DFT results

compound	space group	method	remark	alloy formation enthalpy from the P4/nmm parent compounds MgZrZn and CdZrZn [meV per atom]
intermetallic MgCdZr2Zn2	Imma	LDA	doubtful: it includes the strain energy of another functional's geometry	-32.17